Computed values

Co1 Fe1 [Pm-3m, #221] by RPBE -> density of states within about 0.2 eV of the Fermi level 0.645 states/eV per atom, spin polarisation near the Fermi level -55.90 %, largest spin moment on one atom 2.884 μB; vs experimental value: ordered moment = 2.9 μB (for Fe)